Computed values

CdS (cadmium sulphide) (I-4m2), with the lattice vectors of MnS by PBE → hole effective mass (harmonic mean over directions) 0.311 m_0, maximum phonon frequency at Γ (simulation cell) 384.7 1/cm [expt.: unstrained CdS (phase not stated): hole mass 0.8 m_e (weighted average)]
SiGeN₂O (Cc) by PBE+D3(BJ) (remark: doubtful) → hole effective mass (harmonic mean over directions) 5.517 m_0
Sr₃HfTi₂O₉ (Cmmm), +2% biaxial strain parallel to (001), zero out-of-plane strain by PBEsol → hole effective mass (harmonic mean over directions) 1.306 m_0, E(ε) − E(0) 12.37 meV atom⁻¹, mean biaxial stress (tension positive) 7.871 GPa
ordered NaTa₀.₅Nb₀.₅O₃ (R-3) by PBE (remark: doubtful) → hole effective mass (harmonic mean over directions) 3.522 m_0
ordered CdScIn₀.₅Ga₀.₅O₄ (C2/m), -2% equibiaxial strain in (010) by PBE → hole effective mass (harmonic mean over directions) 1.457 m_0, E(ε) − E(0) 8.156 meV atom⁻¹, mean biaxial stress (tension positive) -4.715 GPa
Ag2PbAsI (P3m1) by PBEsol → hole effective mass (harmonic mean over directions) 0.244 m_0, G_Hill 13.58 GPa, Hill-averaged Young's modulus 36.63 GPa, stiffness matrix element C11 65.98 GPa, stiffness matrix element C12 32.27 GPa
PbAl₂ZrO₆ (P4/mmm) by SCAN (remark: doubtful) → hole effective mass (harmonic mean over directions) 0.476 m_0
ordered PbS₀.₅Se₀.₅, 2D sheet, isotropic in-plane strain of +1% by r2SCAN (remark: doubtful) → hole effective mass (harmonic mean over directions) 0.212 m_0
ordered Ge₀.₂₅Si₀.₇₅O₂ (Cmmm), -0.8% equibiaxial strain in (001) by PBEsol → hole effective mass (harmonic mean over directions) 1.259 m_0, E(ε) − E(0) 1.655 meV atom⁻¹, mean biaxial stress (tension positive) -3.999 GPa
MgGeO₂ (C2/m) by PBE → hole effective mass (harmonic mean over directions) 1.451 m_0
Pb2SbCl (P3m1) by r2SCAN → hole effective mass (harmonic mean over directions) 0.988 m_0
ordered In₀.₄Al₀.₆As (R3m) by rSCAN → hole effective mass (harmonic mean over directions) 0.219 m_0
Pb2TiSnO6 (P4mm) by LDA → hole effective mass (harmonic mean over directions) 0.629 m_0
SiO2 (I4/mmm) by r2SCAN (remark: doubtful) → hole effective mass (harmonic mean over directions) 1.727 m_0
ordered In₀.₈Al₀.₂N (R3m) by r2SCAN → hole effective mass (harmonic mean over directions) 0.138 m_0
monoclinic lithium metazirconate (C2/c), +0.5% equibiaxial strain in (001) by PBE (remark: doubtful) → hole effective mass (harmonic mean over directions) 1.499 m_0
GeSi₅ (P3m1), +2% [0001] uniaxial strain by PBE → hole effective mass (harmonic mean over directions) 0.192 m_0, E(ε) − E(0) 4.329 meV atom⁻¹, σ (uniaxial, tension positive) 3.331 GPa
Sr2HfGeO6 (Fm-3m) by PBEsol (remark: doubtful) → hole effective mass (harmonic mean over directions) 1.121 m_0
ordered Hf₀.₅Zr₀.₅Si₀.₅Ge₀.₅O₄ (Cm) by vdW-DF → hole effective mass (harmonic mean over directions) 5.001 m_0
Ga₅AlAs₆ (Cm) by PBEsol → hole effective mass (harmonic mean over directions) 0.088 m_0
ordered Hf₀.₅Zr₀.₅O₂ (P2₁/c), [001], [010] shear strain component = +3.38% by LDA → hole effective mass (harmonic mean over directions) 1.918 m_0, E(ε) − E(0) 8.058 meV atom⁻¹, σ_shear 6.204 GPa
Sb₂Se₃ (antimony triselenide) (Pnma), +1.5% [010] uniaxial strain by LDA → hole effective mass (harmonic mean over directions) 0.362 m_0
ordered SnS₀.₇₅Se₁.₂₅ (Cm), +2% equibiaxial strain in (100) by PBE+D3(BJ) (remark: doubtful) → hole effective mass (harmonic mean over directions) 0.687 m_0
ordered BaZr₀.₅Ti₀.₅O₃ (Fm-3m), +0.5% equibiaxial strain in (001) by PBEsol (remark: doubtful) → hole effective mass (harmonic mean over directions) 1.208 m_0